Calculated properties

| formula | space group | system | theory | remark | work function [eV] |
|---|---|---|---|---|---|
| TaRu5Si4 | P4/mmm | (110) surface, 8.2 Å film | DFT (PBEsol) | - | 4.83 |
| AgMnO2 | C2/m | (010) surface, 8.6 Å film | DFT (PBEsol) | not the ground state | 3.94 |
| monoclinic V$_2$Pd$_5$ | C2/c, no. 15 | (001) facet, d$_{slab}$ = 7.0 Å | DFT (PBEsol) | - | 4.53 |
| cubic USb | Pm$\bar{3}$m, no. 221 | (110) facet, d$_{slab}$ = 10.4 Å | PBEsol+SOC | - | 3.92 |
| Mg6Pd5Sn | Immm | (001) surface, 13.3 Å film | DFT (r2SCAN) | - | 4.05 |
| SrMg2Rh | R3m | (11-20) surface, 4.6 Å film | r2SCAN+SOC | - | 3.13 |
| tetragonal LaInO | P4/nmm, no. 129 | (100) facet, d$_{slab}$ = 6.1 Å | hybrid DFT (HSE06) | doubtful | 2.82 |
| rhombohedral In$_3$Se$_2$ | R$\bar{3}$m, no. 166 | (10$\bar{1}$1) facet, d$_{slab}$ = 7.0 Å | DFT (PBEsol) | - | 4.44 |
| monoclinic Y$_4$RhNi | C2/c, no. 15 | (001) facet, d$_{slab}$ = 5.0 Å | DFT (PBEsol) | - | 3.03 |
| HfZrTiS6 (hafnium zirconium titanium sulfide) | - | Cl dopant on a S site (next to 2 Hf and 1 Zr) in a sheet, doped with 5.56% chlorine | DFT (LDA) | doubtful | 5.54 |
| MnPdTe2 | R3m | sheet, 1 layer | rVV10 | doubtful | 4.83 |
| rhombohedral RuRh$_2$Co | R$\bar{3}$m, no. 166 | (11$\bar{2}$0) facet, d$_{slab}$ = 4.0 Å | DFT (PBEsol) | - | 4.50 |
| Th2Ge | I4/mcm | (101) surface, 11.6 Å film | hybrid DFT (HSE06) | - | 2.96 |
| WRh3 | Pmmn | (001) surface, 9.5 Å film | rev-vdW-DF2 | - | 5.04 |
| Ni4Cu3Zn | I4/mmm | (100) surface, 9.9 Å film | DFT (PBEsol) | - | 5.07 |
| orthorhombic IrGe | Pnma, no. 62 | (110) facet, d$_{slab}$ = 9.0 Å | HSE03 | - | 4.68 |
| orthorhombic Au$_2$GaSn$_2$ | Cmc2$_1$, no. 36 | (010) facet, d$_{slab}$ = 6.5 Å | DFT (r2SCAN) | doubtful: the k-mesh, or the interpolation on it, may be too coarse | 4.19 |
| PtAuGa2 | - | (110) film, about 9 Å thick (on the ordered crystal's own axes), with Zn for the outermost Ga | DFT (r2SCAN) | - | 4.26 |
| monoclinic ordered CoSn$_{0.5}$Ge$_{0.5}$ | P2$_1$/c, no. 14 | (001) facet, d$_{slab}$ = 8.1 Å | DFT (r2SCAN) | - | 4.47 |
| tetragonal LaRhPdSbAs | P4/nmm, no. 129 | (100) facet, d$_{slab}$ = 17.9 Å | TASK | - | 3.75 |
| tetragonal RuCo$_2$CuAl$_4$ | I4/mmm, no. 139 | (100) facet, d$_{slab}$ = 5.9 Å | hybrid DFT (HSE06) | doubtful | 4.94 |
| tetragonal ordered Ta$_{0.25}$Nb$_{0.75}$Ru | P4/mmm, no. 123 | (110) facet, d$_{slab}$ = 8.6 Å | HSE12s | - | 4.69 |
| monoclinic Sc$_3$AsTe | P2$_1$/m, no. 11 | (010) facet, d$_{slab}$ = 3.9 Å | DFT (r2SCAN) | - | 3.36 |
| hexagonal Ca$_3$Ag$_3$AsSb$_2$ | P$\bar{6}$2m, no. 189 | (10$\bar{1}$0) facet, d$_{slab}$ = 19.0 Å | DFT (LDA) | - | 3.28 |